DFT-PBEsol predicts that Sc2Ag2Cu2CdIn (space group P-4m2) has a D(E) averaged from about 0.2 eV below to about 0.2 eV above EF of 0.516 states/eV per atom, a Hill-averaged shear modulus GH of 35.12 GPa, a Hill-averaged Young's modulus of 94.67 GPa, a C11 of 172.1 GPa, a C12 of 43.42 GPa and a C13 of 94.74 GPa.
DFT-r2SCAN predicts that Be2Hg3SSe4 (space group No. 119) (remark: without LO-TO splitting) has a highest-frequency Γ mode without LO–TO splitting of 503 1/cm.
DFT-PBEsol predicts that the potassium rhenium bromide KReBr6 (space group No. 148) (under biaxial strain of -2% in the (0001) plane) has a magnetic moment per atom of 0.25 μB/atom.
r2SCAN+D3(BJ) gives the tin oxide SnO (space group No. 64) (pressurized to 2 GPa) an average electron effective mass of 0.28 m₀.